rev-vdW-DF2 gives Sc3P in Pnma, no. 62 (remark: not checked against measurements) a Δ_fH at T = 298 K, harmonic, referenced to Sc(s) + black P of -0.848 eV atom⁻¹.

RPBE ΔSCF on r²SCAN+rVV10 geometries predicts that a Si atom (in ClHSi; bonded to H and Cl, and to O and 2 Ru of the surface) of reacted SiH3Cl (split into ClHSi (on O and Ru) and 2 × H (on Ru)) on Ru(0001) with one hcp-bound O atom per four top-layer Ru atoms (2×2 periodicity) (coverage 0.99 per nm²) (remark: its lab check passed, but had no case like this; other products may be lower) has a BE(Si 2p3/2) relative to the Fermi edge with single-line experimental calibration of 100.32 eV.

transition-state theory on rev-vdW-DF2//r²SCAN+rVV10 predicts that the reaction [C5H13O2Si]* + Mo(cht)(CO)3 → [C5H13O2Si]Mo(cht)(CO)2* + CO (Mo(cht)(CO)3 = tricarbonyl(cycloheptatriene)molybdenum) at a full inhibitor layer of trimethoxy(propyl)silane (bound by Si(nPr)(OMe)3 + H* → SiC5H13O2* + CH4O; 2.8 per nm²), less one molecule per cell, on a-SiO2 (4.1 OH/nm²) (1.45 nm² cell, gas at 10 Pa) (remark: not checked against measurements; from a constrained structure, not a true saddle; one patch of a glass that a learned potential made; the constraint may raise the top; the slab has a lower form; with estimated vibrations) has a log10 k_fwd (k_fwd in s⁻¹, adsorbed reactant) at 250 °C of -7.8.

r2SCAN meta-GGA predicts that a substitutional Ag impurity at the In site in ZnInGaO4 in R3m, no. 160 has a distance between Ag and its nearest neighbor O in the +2 charge state of 2.05 Å, a Δr(Ag) from the lattice site, q = +2 of 0.01 Å, a distance between Ag and its nearest neighbor O in the +1 charge state of 2.07 Å, a Δr(Ag) from the lattice site, q = +1 of 0.01 Å, a distance between Ag and its nearest neighbor O in the 0 charge state of 2.20 Å and a Δr(Ag) from the lattice site, q = 0 of 0.00 Å.

r2SCAN meta-GGA gives an O atom (bonded to 1 In and 3 Zn; 2.71 Å from the defect) at an O vacancy (charge +2; the missing O was bonded to 3 In and 1 Zn; nearest metals In at 2.0 Å, In at 2.2 Å, In at 2.6 Å, Zn at 2.8 Å and Zn at 2.9 Å) in amorphous indium zinc oxide with an atomic In:Zn ratio of 1:3 (remark: not checked against measurements; a learned potential made the glass; includes a lasting rearrangement of the glass; without the cell's charged background, about 0.2 eV higher per unit of positive charge; with the core hole its sign may differ) an O 1s binding energy shift in the initial-state approximation, relative to the O mean in the pristine film of 0.06 eV and a change in the atom's initial-state O 1s binding energy on introducing the defect of 0.04 eV.

scalar-relativistic ωB97M-V predicts that a pair of neutral K atoms in vacuum (lowest electronic state found, relative to the separate atoms) (remark: not checked against measurements) has an energy relative to the separated atoms at R = 1.1 Å of 70.23 eV, an energy relative to the separated atoms at R = 1.2 Å of 51.01 eV, an energy relative to the separated atoms at R = 1.3 Å of 37.09 eV, an energy relative to the separated atoms at R = 1.4 Å of 27.09 eV, an energy relative to the separated atoms at R = 1.5 Å of 19.73 eV and an energy relative to the separated atoms at R = 1.6 Å of 14.28 eV.

harmonic transition-state theory on rev-vdW-DF2 gives SiH3I(ads) → SiH3(ads) + I(ads) on Ni-terminated δ-Ni2Si(100) (axes b < a < c) (remark: this method missed its lab check on barriers; it probably has a faster way to split) a log10(k_f/s⁻¹) at 200 °C of 9.5, a log10(k_f/s⁻¹) at 300 °C of 10.1, a log10(k_f/s⁻¹) at 400 °C of 10.5, a log₁₀(k_−1/s⁻¹), reverse step, per site with θ = 1 for each reacting adsorbate, T = 300 °C of 2.8 and a log10 of the reactive sticking coefficient at 300 °C of 0.0.

r²SCAN-D4//PBE0-D3(BJ) predicts that the gas-phase reaction InEt2(hmds) + H2O → InEt2(OH) + SiMe3(NHSiMe3) (hmds: bis(trimethylsilyl)amido) (remark: not checked against measurements; the saddle lies below the separated products; the reactants first form a complex; the barrier from the reactants' complex may be much higher) has a H_TS − ΣH(separated reactants) at 298 K, one step of -35.2 kJ mol⁻¹.